Computed values

PBEsol at r2SCAN's lattice predicts that Al_Si–C_i in diamond cubic silicon [Fd-3m, no. 227] (charge -1, Cs symmetry, local vibrational mode: the 2nd highest of 3) has a harmonic wavenumber (64-site cell, one k-point) of 732 cm-1.
r2SCAN+rVV10 predicts that the band of the symmetric Ru-C stretch of CH bonded to two C and Ru (one mode per cell) at the reacting site after the step O-H* + RuCp2 → O-Ru(C5H5)* + CpH on α-cristobalite SiO2(101) slab bearing 4.9 single silanols (≡Si-OH) per square nanometer of surface (1.6 nm² supercell) (remark: such values missed their lab check in r2SCAN+rVV10; the product may have lower forms; less sure, as it couples to atoms that were held) has a harmonic wavenumber of 433 cm-1 and a harmonic wavenumber with D in place of H of 407 cm-1.
r2SCAN+rVV10 predicts that a loss peak (mostly the N-H stretch of weakly hydrogen-bonded NH bonded to two Si) in the infrared difference spectrum (after less before, reacting groups only, field normal to the surface, 20 cm-1 line width) of the step N-H* + SiH2I2 → N-SiH2I* + HI on β-Si3N4(0001) surface terminated with 6.0 NH2 and 6.0 NH per nm² (1.5 nm² supercell) (remark: such values missed their lab check in r2SCAN+rVV10; the product may have lower forms) has a harmonic wavenumber of 3395 cm-1.
rev-vdW-DF2 predicts that the band of the antisymmetric Hf-O stretch of O bonded to two Hf (mixed with the skeletal bend at Hf bonded to seven O; one mode per cell) at the reacting site after the step O-H* + Hf(OMe)4 → O-Hf(OMe)3* + MeOH on HfO2(-111) (monoclinic, hydroxylated, terminal OH 2.3/nm², bridging OH 2.3/nm²) (1.3 nm² supercell) (remark: such values missed their lab check in r2SCAN+rVV10; the product may have lower forms) has a harmonic wavenumber of 682 cm-1.
PBEsol at r2SCAN's lattice gives P_Si–H_i in 4H-silicon carbide [P63mc, no. 186] (4H polytype, charge 0, Cs symmetry, local vibrational mode: the 3rd highest of 5) a harmonic wavenumber of 1316 cm-1.